According to r²SCAN-L, Ir substituting for V in A15 V3Pd (Pm-3n) (1 in 24) has an electronic density of states near the Fermi level (within about 0.4 eV) of 1.283 states/eV per atom.